DFT results

Compound  Case  Theory  Remark  C_Q(¹⁷O) [MHz]  Electric field gradient asymmetry parameter
reduced-density amorphous InGaZnO₄ (ρ = 5.53 g cm⁻³)  O atom (bonded to 1 In, 2 Ga and 1 Zn; 3.66 Å from the defect) at an O vacancy (charge 0; the missing O was bonded to 1 Ga and 3 Zn; nearest metals Zn at 1.7 Å, Ga at 1.8 Å, Zn at 2.2 Å, Zn at 3.3 Å and Zn at 3.5 Å)  r2SCAN meta-GGA  such values missed their lab check; a learned potential made the glass  -2.71  0.45